Computed values

HSE06-D3(BJ) predicts that the band of the O-H stretch of OH bonded to Si (2 modes per cell) on amorphous SiO2 surface carrying 4.1 × 10¹⁴ OH/cm² (1.5 nm² cell) (remark: such values missed their lab check in r2SCAN+rVV10; one small patch, and a learned potential made the glass) has a harmonic band position averaged over modes with intensities as weights of 3901 cm-1.